Task: estimate the B3LYP-D4/C-PCM result for the fourth intermediate in the aqueous cleavage of the Ge-N bond of GeF3-NH2 (a cluster model of the oxidised surface of a nitride of Ge) by H2O2 (keeping its O-O bond) (3 further explicit waters, etchant at 1 mol/L, associative path; at this point: adduct).
Answer: Ge(central)–N(leaving) bond length 2.014 angstrom

Task: estimate the RPBE//r2SCAN+rVV10 result for the etch reaction SnO2(s) + 4 CF3COOH(g) → Sn(CF3COO)4(g) + 2 H2O(g) of SnO2 in its bulk form (P42/mnm) (remark: only r2SCAN+rVV10 has a lab check's verdict).
Answer: overall reaction energy per atom removed 0.18 eV

Task: estimate the r2SCAN+rVV10 result for a bilayer of H-WSTe (S-W-Te from the bottom) sliding from AbA BaB to AbA CbC stacking (sites lettered from the bottom, anions in capitals) (remark: not checked against measurements; rough, as the gap is nearly or fully closed).
Answer: maximum interlayer shear stress τ_max (from AbA BaB stacking) 599 MPa

Task: estimate the HSE06 ΔSCF on r2SCAN geometries result for the H-C pair (H_i–C_B) in c-BN (charge -2, atom: C with 1 H at 1.03 Å, 2 N at 1.47 Å and 1 B at 1.59 Å, part of the defect) (remark: such values missed their lab check).
Answer: C 1s XPS chemical shift vs. C on the N site (q = -1) 2.20 eV

Q: What does rev-vdW-DF2 give for CH2 on PtSi(011) (axes b < a < c), Si termination, precovered with 15.8 Si per nm² (1.58 nm² cell) (remark: this method missed its lab check on clean surfaces; the search may have missed a lower arrangement of the layer)?
A: The formation energy (reference species: CH4(g), H2(g)) is 0.30 eV.

Q: What does RPBE//rev-vdW-DF2 give for the surface step HCOOH* + Cl* → HCOO* + HCl* on an Ir(111) slab carrying 7.8 preadsorbed Cl atoms per nm² (1.03 nm² cell) (remark: not checked against measurements; the search may have missed a lower arrangement of the layer)?
A: The reaction energy for separately adsorbed reactants and products is 0.51 eV.

Task: estimate the r2SCAN result for a Ga atom (bonded to 4 O; to 5 O without the defect; 3.22 Å from the defect) at an O vacancy holding two H (charge +2; as one H on metal and a hydroxyl; the missing O was bonded to 1 Ga and 3 Zn; nearest metals Ga at 1.6 Å, Zn at 2.1 Å, Zn at 2.1 Å, Zn at 2.6 Å and In at 3.4 Å) in amorphous In-Ga-Zn-O (In:Ga:Zn = 1:3:6) (remark: not checked against measurements; a learned potential made the glass; without the cell's charged background, about 0.2 eV higher per unit of positive charge; with the core hole its sign may differ).
Answer: ΔE_B(Ga 1s, initial state) with respect to the pristine-film Ga average 0.28 eV and initial-state chemical shift of the Ga 1s XPS binding energy from the same atom's defect-free value 0.62 eV

Q: What does CCSD(T) with measured sublimation enthalpies give for the reaction WO2Cl2(g) + 2/3 NH3(g) → W(s) + 1/3 N2(g) + O2(g) + 2 HCl(g)?
A: The reaction enthalpy at 298 K is 5.79 eV.

Q: What does r2SCAN+rVV10 give for a surface Hf atom (bonded to 5 O and F, and to O of the adsorbate; 3.4 Å below the adsorbate-free surface's top heavy atom) beside intact adsorbed MoO2Cl2 on amorphous HfO2 with a surface fluorine density of 6.7 nm⁻² (coverage 0.84 per nm²) (remark: one small patch, and a learned potential made the glass; the surface is metastable, as it has a lower form; at best metastable, as a reacted form is lower)?
A: The d_min(Hf–O) is 1.96 angstrom, the longest Hf–O bond is 2.39 angstrom, the r(Hf-F) is 2.12 angstrom and the Hf–O bond length to the adsorbate is 2.39 angstrom.

Task: estimate the r2SCAN result for a Zn atom (bonded to 4 O; 3.68 Å from the defect) (the lower in shift of 2 such) at interstitial H (charge +1; as a hydroxyl; nearest metals Zn at 2.4 Å, Zn at 2.5 Å, Zn at 2.5 Å, Zn at 2.7 Å and In at 3.2 Å) in amorphous In-Ga-Zn oxide (In:Ga:Zn = 1:1:4) (remark: not checked against measurements; a learned potential made the glass; without the cell's charged background, about 0.2 eV higher per unit of positive charge; with the core hole its sign may differ).
Answer: ΔE_B(Zn 1s, initial state) with respect to the pristine-film Zn average 0.24 eV and initial-state chemical shift of the Zn 1s XPS binding energy from the same atom's defect-free value 0.03 eV

Q: What does ωB97X-D3(BJ) give for the gas-phase abstraction SiH(N(CH3)2)3 + CH3 → SiH(N(CH2)(CH3))(N(CH3)2)2 + CH4?
A: The ΔS‡(298 K, 1 bar) relative to separated reactants on the doublet surface is -137.9 J/(mol K) and the ΔZPVE from the separated reactants to the doublet TS is -0.4 kJ mol⁻¹.

Q: What does PBEsol ΔSCF on r2SCAN+rVV10 geometries give for a C atom (bonded to 3 F and C) of intact adsorbed CF3COOH on clean (0001) surface of cobalt (coverage 1.19 per nm²) (remark: not checked against measurements)?
A: The E_B(C 1s) + Φ(adsorbate-free surface) − E_B(C 1s, C bonded to 3 F and C in CF3COOH gas) is -2.50 eV.

Task: estimate the HSE06 result for near-interfacial Cu_i defect in a SiO2/Si3N4 stack (0.5 Å into the amorphous SiO2 from interface 2, bonded to 2 N + 2 O at charge +2, bonded to 1 N + 1 O + 2 Si at charge -1) (remark: one site in one model; this method missed its lab check).
Answer: isotropic 63Cu hyperfine parameter at the most spin-polarized atom in charge state 0 -39.9 MHz

Task: estimate the r2SCAN+rVV10 result for a neutral As atom on Si's site in H/3C-SiC(001)-2×1 (1.52 nm² cell) (remark: this method missed its lab check; a carrier lies partly on the slab's underside).
Answer: segregation energy from the ninth to the top atomic layer, negative if favourable -0.72 eV, E_seg(9→3), inter-row site, negative = favourable 0.09 eV, energy of the atom in the third layer under a dimer row relative to the ninth layer 0.20 eV and ΔE_seg (ninth layer to top layer, H of that site removed as ½ H2), negative if favourable -2.51 eV

Task: estimate the rev-vdW-DF2 result for subsurface interstitial F under the Si-terminated hexagonal MoSi2(10-11) surface (the most weakly bound atom of an adsorbed layer of 9.8 F atoms/nm² (7 per cell), with the others left on the surface, most stable site up to 2.15 Å deep) (remark: a whole plane shifted sideways, so it may depend on the slab's size).
Answer: perpendicular height of fluorine measured from the outermost atoms of the clean surface -1.39 angstrom, shortest F–Si distance 1.78 angstrom, shortest F–Mo distance 2.14 angstrom, distance between F and its nearest F neighbour in the adsorbed layer 4.20 angstrom and net Bader charge of F -0.94 e

Q: What does r2SCAN on HSE06 geometries give for a Be-for-In substitution in cubic In2O3 (charge 0, spin 1/2, on the In site with 6 O at a mean 2.19 Å, about C1 symmetry, nucleus: In with 6 O at 2.14 to 2.28 Å, 2.25 Å from the atom with the most spin) (remark: a lower, rearranged state exists)?
A: The indium-115 quadrupole coupling constant eQV_zz/h is 165 MHz and the Voronoi spin population of the atom is -0.005 electrons.